Within r2SCAN, the V-Pt-Ga compound VPt9Ga2 (space group P4/mmm) is found to have a worst-axis resistivity scaling figure of merit ρ_0 × λ of 16.9 ×10⁻¹⁶ Ω m² and a spin polarisation of the current of 4 %.
Within r²SCAN+U, ordered Sr0.5Ca0.5MnO3 (space group I-42m) is found to have a maximum integrated spin magnetization within an atomic sphere of 2.52 Bohr magnetons, an average spin splitting in the highest 1 eV of occupied states of 0.020 eV, an average spin splitting within 1 eV above the conduction band minimum of 0.011 eV and a ΔE (lowest non-altermagnetic order minus lowest altermagnetic order) of 1.9 meV per magnetic atom.
Within r2SCAN, the silver palladium fluoride AgPd2F6 (space group P42/mnm) is found to have a net magnetization of 0.00 Bohr magnetons per atom.
Within r2SCAN, the manganese cobalt phosphide MnCo6P4 (space group P-6m2) is found to have a formation energy per atom of -0.51 eV per atom.
Within r2SCAN, Ta2V3Ge (space group P63/mmc) is found to have a nearest-neighbour V–V distance of 2.39 Å, a d_NN(V–Ge) of 2.57 Å and a d_NN(Ta–Ge) of 2.91 Å.
Within r2SCAN, the Mg-Hf-Ni compound Mg3HfNi4 (space group P4/mmm) is found to have a formation energy per atom of -0.19 eV per atom.
Within r²SCAN+rVV10, La3Bi7 (space group Cmmm) is found to have a N_5d(E_F) of La in states/(eV·La atom) of 0.42, a N_4f(E_F) of La in states/(eV·La atom) of 0.15, a N_6s(E_F) of Bi in states/(eV·Bi atom) of 0.035 and a N_6p(E_F) of Bi in states/(eV·Bi atom) of 0.46.
Within r²SCAN+U+rVV10, FeF2·2H2O (space group C2/m) is found to have an iron electric field gradient (V_zz) of 19.8 ×10²¹ V/m², a η of the EFG at Fe of 0.38, an oxygen electric field gradient (V_zz) of -14.9 ×10²¹ V/m², a η of the EFG at O of 0.63, a modulus of the oxygen nuclear quadrupole coupling e²Qq/h of 9.21 MHz and an O NQR frequency ν_NQR (highest line) of 2.59 MHz.
C5H10Cl2CuN4 (space group P-1) was studied in r²SCAN+rVV10, where its dE_g/dP equals 14.1 meV/GPa, its theoretical dE_g/d ln V equals -0.18 eV, its theoretical slope of the minimum direct gap vs. ln(V/V_0) equals -0.10 eV, its d ln μ/d ln V of the magnetic moment μ equals 0.01 and its inverse volume compressibility equals 13.0 GPa.
the Ca-Cu-Sn compound CaCu2Sn (space group P63/mmc) was studied in r2SCAN, where its σ_abs/V for a small spherical nanoparticle in water at λ = 400–700 nm equals 24 μm²/μm³ and its σ_abs/V for a small spherical nanoparticle in water at λ = 700–1350 nm equals 6.0 μm²/μm³.
the thallium lanthanum actinium telluride Tl3La2AcTe6 (space group C2/m) was studied in r²SCAN+rVV10, where its mean energy of the filled tellurium 5p states measured from the valence band edge equals -2.03 eV.
Within r2SCAN, the silver arsenide Ag5As (space group Cmmm) is found to have a CIE 1976 lightness of 84, a color coordinate a* of -2, a b* value of 8 and a C* value in CIELAB color space of 8.
Within r2SCAN, the calcium palladium germanide Ca2Pd3Ge2 (space group Pmma) is found to have a DOS at E_F of 0.41 per eV per atom.
the dysprosium cobalt boride DyCo4B (space group P6/mmm) was studied in r2SCAN, where its reflectivity for light of wavelength 450 nm equals 53 %, its reflectivity for light of wavelength 550 nm equals 58 %, its reflectivity for light of wavelength 633 nm equals 62 % and its reflectivity for light of wavelength 650 nm equals 62 %.
the yttrium bismuth molybdenum oxide YBiMoO6 (space group P-31c) was studied in r2SCAN, where its convex hull distance ΔE_hull equals 144 meV atom⁻¹, its atomization energy per atom equals 5.57 eV per atom, its mass density equals 6.46 g/cm^3 and its SOC-corrected formation energy equals -2.277 eV per atom.
Within r2SCAN, the strontium yttrium tin oxide Sr2Y2Sn2O (space group I4/mmm) is found to have a CIE 1976 lightness of 70, a color coordinate a* of -7, a b* value of -1 and a C* value in CIELAB color space of 7.
Within r2SCAN, PaCuGeO (space group P4/nmm) is found to have a copper electric field gradient (V_zz) of 0.28 ×10²¹ V/m², a η of the EFG at Cu of 0.00, a modulus of the copper nuclear quadrupole coupling e²Qq/h of 1.48 MHz, a Cu NQR frequency ν_NQR (highest line) of 0.742 MHz, a germanium electric field gradient (V_zz) of 3.03 ×10²¹ V/m² and a η of the EFG at Ge of 0.00.
Li4CrPu3S8 (space group R-3m) was studied in r2SCAN, where its electron DOS effective mass equals 2.2 m₀, its effective density of states at the conduction band edge at 300 K equals 8.2e+19 per cm³, its ΔE to next CB (same spin) equals 0.28 eV, its energy separation to the opposite-spin conduction band minimum equals 1.00 eV, its m_h* equals 49 m₀ and its density of states effective mass of holes equals 20 m₀.
the Ti-Cr-Ru compound Ti6CrRu5 (space group Immm) was studied in r2SCAN, where its Curie temp. equals 298 K, its magnetic transition temperature (MFA) equals 369 K, its Θ_CW equals 369 K and its magnon energy bandwidth equals 200 meV.
the lithium thallium aluminum bromide LiTlAl2Br8 (space group P-3) was studied in r²SCAN + spin-orbit coupling, where its magnitude of the valence-band spin splitting equals 0.00 meV, its VB spin-splitting coefficient α equals 0.00 eV Å, its spin-splitting energy ΔE (CB) equals 0.00 meV and its spin-splitting strength α in the conduction band equals 0.00 eV Å.
Na3In2P3O12 (space group C2/c) was studied in r2SCAN, where its CBM effective mass equals 0.48 m₀.
Within r2SCAN, the titanium aluminum germanide Ti5AlGe3 (space group P63/mcm) is found to have a N_3d(E_F) of Ti in states/(eV·Ti atom) of 0.99, a N_4s(E_F) of Ge in states/(eV·Ge atom) of 0.011, a N_4p(E_F) of Ge in states/(eV·Ge atom) of 0.12 and a N_3p(E_F) of Al in states/(eV·Al atom) of 0.35.
Within r2SCAN, NbSi (space group Pnma) is found to have a N_4d(E_F) of Nb in states/(eV·Nb atom) of 0.88 and a N_3p(E_F) of Si in states/(eV·Si atom) of 0.12.
the potassium lanthanum plutonium selenide K3LaPu2Se6 (space group C2/m) was studied in HSE06, where its theoretical band gap E_g equals 2.56 eV.
CePaN2Te (space group I4mm) was studied in r2SCAN, where its magnetic moment on the cerium atom equals 0.85 Bohr magnetons and its magnetic moment on the protactinium atom equals 0.05 Bohr magnetons.
Cs3Ac2NpTe6 (space group C2/m) was studied in r²SCAN+rVV10, where its electron DOS effective mass equals 0.84 m₀, its effective density of states at the conduction band edge at 300 K equals 1.9e+19 per cm³, its ΔE to next CB (same spin) equals 0.11 eV, its energy separation to the opposite-spin conduction band minimum equals 0.12 eV, its m_h* equals 1.9 m₀ and its density of states effective mass of holes equals 1.0 m₀.
Within r²SCAN+rVV10, C13H14Cl2CoN2 (space group P21/m) is found to have a compression modulus of 12 GPa.
the ytterbium nickel boride Yb2Ni21B6 (space group Fm-3m) was studied in r2SCAN, where its d_NN(Ni–B) equals 2.08 Å, its nearest-neighbour Ni–Ni distance equals 2.37 Å and its d_NN(Yb–Ni) equals 2.52 Å.
Within r²SCAN+rVV10, C28H12F4N4O2S2 (space group P-1) is found to have a C11 of 23.1 GPa, a C12 of 5.2 GPa, a C13 of 6.8 GPa, a C22 of 31.0 GPa, a C23 of 9.2 GPa and a C33 of 35.7 GPa.
Within r2SCAN, hexagonal RhB is found to have a σ_abs/V for a small spherical nanoparticle in water at λ = 400–700 nm of 10 μm²/μm³ and a σ_abs/V for a small spherical nanoparticle in water at λ = 700–1350 nm of 5.5 μm²/μm³.
the palladium plutonium chloride PdPuCl6 (space group C2/m) was studied in r²SCAN+rVV10, where its electron DOS effective mass equals 15 m₀, its effective density of states at the conduction band edge at 300 K equals 1.4e+21 per cm³, its ΔE to next CB (same spin) equals 0.04 eV, its m_h* equals 2.3 m₀, its density of states effective mass of holes equals 9.7 m₀ and its effective density of states in the valence band at 300 K equals 7.6e+20 per cm³.
Within r²SCAN+rVV10, C2H8MnN10 (space group P21) is found to have a K/G of 2.54, a speed of sound (longitudinal) of 4.38 km/s, a transverse wave speed c_T of 2.23 km/s, an average acoustic velocity of 2.49 km/s, a Debye temperature of 346 K and a κ_min of 1.1 W/m·K.